First-principles data

OsO2F in Cc | r2SCAN+rVV10 | density: 8.56 g/cc | energy above the lowest-energy combination of other phases: 23 meV/atom | crystal binding energy relative to isolated atoms: 5.17 eV atom⁻¹
Ti2SnN in P63/mmc | r2SCAN | calculated Eg: 0.00 eV
Ba2BiTe in I41/amd | r2SCAN+rVV10 | calculated Eg: 0.47 eV
AgMn2FeO6 in C2/m | r2SCAN+U | volume per atom: 12.9 Å³/atom
LiEuO2 in Pnma | r2SCAN | density: 6.04 g/cc | energy above the lowest-energy combination of other phases: 15 meV/atom | crystal binding energy relative to isolated atoms: 5.05 eV atom⁻¹
Bi2CdSe4 in C2/m | evGW0 from r2SCAN | minimum vertical QP gap in eigenvalue-only self-consistent GW with fixed W (evGW0): 1.75 eV
Sr2SbBr in R-3m | r2SCAN+rVV10 | magnetization M: 0.00 μ_B/atom
BaMgSi in Pnma | r2SCAN | magnetization M: 0.00 μ_B/atom
rock-salt LaAs in Fm-3m | r2SCAN | density: 5.96 g/cc | energy above the lowest-energy combination of other phases: -270 meV/atom | crystal binding energy relative to isolated atoms: 5.24 eV atom⁻¹ | total DOS at the Fermi energy: 0.00 per eV per atom; vs measured: cohesive energy = 1039 kJ/mol (heats of formation)
chalcopyrite GaAlN2 | PBE | compression modulus: 183 GPa
KGd3S5 in C2/m | PBE | volume per atom: 28.2 Å³/atom
Nb2Co2AlSb in I-42d | PBE | density: 7.47 g/cc | energy above the lowest-energy combination of other phases: -3 meV/atom | crystal binding energy relative to isolated atoms: 5.43 eV atom⁻¹
Mg2(OH)3Cl in Pmn2_1 | r2SCAN+rVV10 | magnetization M: 0.00 μ_B/atom
LiUO3 in R3c | r2SCAN | volume per atom: 12.8 Å³/atom
Ra2PbTeO6 in R-3 | HSE06 | calculated smallest valence-to-conduction band separation at the same k-point: 4.03 eV
K4Li3As7Te7O42 in P312 | r2SCAN+rVV10 | volume per atom: 12.9 Å³/atom
Na3Pt13B2 in P6/mmm | r2SCAN | E_f: -0.27 eV atom⁻¹
Li2AuAl in F-43m | derived from the RPA on formation and cohesion (on PBEsol's orbitals) | ΔEf per Li atom (RPA): -0.97 eV
LiLa2MnO6 in P21/c | r2SCAN+U | calculated Eg: 0.00 eV
CuAlSe2 in P-42c | DD-r2SCANH with spin-orbit coupling | DD-r2SCANH minimum direct gap minus fundamental gap: 0.00 eV
BiHgO2Br in Pbcn | HSE06 | calculated smallest valence-to-conduction band separation at the same k-point: 2.78 eV
CsICl2 in R-3m | r2SCAN | density: 3.79 g/cc | energy above the lowest-energy combination of other phases: -41 meV/atom | crystal binding energy relative to isolated atoms: 2.45 eV atom⁻¹; vs measured: density = 3.86 g/cm³
Li2MnGeO4 in Pmn2_1 | r2SCAN | largest atomic magnetic moment: 4.01 Bohr magnetons | saturation magnetic polarisation Js: 0.00 T | energy advantage of parallel spin alignment over the best alternative arrangement: -7 meV per magnetic atom
Mn2MoAl in Fm-3m | r2SCAN | E_f: -0.14 eV atom⁻¹
SrPt in Cmcm | PBE | calculated Eg: 0.00 eV
Na2S in Pmm2 | HSE06 | calculated Eg: 2.13 eV
SmCrTeO6 in P-31c | r2SCAN+U (remark: 4f moments left out) | largest atomic magnetic moment: 2.43 Bohr magnetons | saturation magnetic polarisation Js: 0.00 T | energy advantage of parallel spin alignment over the best alternative arrangement: -5 meV per magnetic atom
IrTcI4Cl2 in C2/m | r2SCAN+rVV10 | density: 5.83 g/cc | crystal binding energy relative to isolated atoms: 3.20 eV atom⁻¹
HfFe6Be6 in C2/m | r2SCAN | density: 6.90 g/cc | energy above the lowest-energy combination of other phases: 110 meV/atom | crystal binding energy relative to isolated atoms: 4.51 eV atom⁻¹ | total DOS at the Fermi energy: 0.47 per eV per atom
Y2CI in P6_3/mmc | r2SCAN | compression modulus: 72 GPa
YCuSe2 in P2_1/c | r2SCAN+D4 | volume per atom: 20.9 Å³/atom
CuMn3Se4 in I-42m | r2SCAN+rVV10 | density: 4.88 g/cc | energy above the lowest-energy combination of other phases: 61 meV/atom | crystal binding energy relative to isolated atoms: 3.86 eV atom⁻¹ | total DOS at the Fermi energy: 0.46 per eV per atom